| compound | case | method | entropy of activation at 298 K and 1 bar (doublet pathway, from separated reactants) [J/(mol K)] | zero-point energy correction to the activation enthalpy from separated reactants (doublet pathway) [kJ mol⁻¹] |
|---|---|---|---|---|
| gas-phase abstraction Ru(chd)(CO)3 + CH3 → Ru(cyclo[CH2CHCHCHCHCH])(CO)3 + CH4 | chd: 1,3-cyclohexadiene | ωB97X-D3(BJ) | -128.0 | -3.9 |
| the gas-phase abstraction Ru(cymene)(tmm) + OH → Ru(cyclo[C(CH(CH2)(CH3))CHCHC(CH3)CHCH])(tmm) + H2O | cymene: p-cymene, tmm: trimethylenemethane | ωB97X-D3(BJ) | -154.5 | -2.9 |